compound; system; functional; remark; result
EtOH adsorbed on bare GaAs(110); molecular adsorption, coverage 0.74 nm⁻²; RPBE-D3//r2SCAN+rVV10; the same calculation in r2SCAN+rVV10 missed its lab check; ΔE_ads (negative means binding) -0.81 eV
HI adsorbed on H-terminated Si(100)-(2×1) with one H per dimer atom; molecular adsorption, coverage 0.85 nm⁻²; r2SCAN+rVV10; not checked against measurements; ΔE_ads (negative means binding) -0.16 eV
H2O* on CO-precovered Rh(111), 9.9 CO nm⁻²; in-plane cell area 1.01 nm²; optB88-vdW//rev-vdW-DF2; the same calculation in rev-vdW-DF2 missed its lab check on clean surfaces; "binding energy to the surface (negative if bound) -0.81 eV; adsorption energy penalty vs. the clean surface (positive = weaker binding) -0.29 eV"
AlMe2Cl adsorbed on bare α-Al2O3(1-102); molecular adsorption, coverage 0.82 nm⁻²; r2SCAN+rVV10; "not checked against measurements; counts from the monomer, though the vapour can be largely dimers"; ΔE_ads (negative means binding) -3.08 eV
CH4 on amorphous SiO2 carrying OSiMe3 and OH at 2.1 and 2.1 per nm², respectively; molecular adsorption, coverage 0.69 nm⁻²; HSE06-D3//r2SCAN+rVV10; "not checked against measurements; one small patch, and a learned potential made the glass; the surface is metastable, as it has a lower form"; ΔE_ads (negative means binding) -0.21 eV
Mo(NtBu)2(NMe2)2 adsorbed on bare Ru(0001); molecular adsorption, coverage 0.63 nm⁻²; rev-vdW-DF2; "the same calculation in r2SCAN+rVV10 missed its lab check; partly dissociated, with a bond stretched by over 18%"; ΔE_ads (negative means binding) -3.71 eV
AlMe2Cl adsorbed on a free monolayer of WS2; molecular adsorption, coverage 0.72 nm⁻²; RPBE-D3//r2SCAN+rVV10; "not checked against measurements; counts from the monomer, though the vapour can be largely dimers"; ΔE_ads (negative means binding) -0.63 eV
Al(CH3)3 adsorbed on a NiAl(110) surface terminated by aluminum and nickel and already carrying 1.8 cyclopentadienyl ligands per square nanometer; in-plane cell area 1.64 nm²; RPBE//rev-vdW-DF2; the same calculation in rev-vdW-DF2 missed its lab check on clean surfaces; binding energy to the surface (negative if bound) -0.10 eV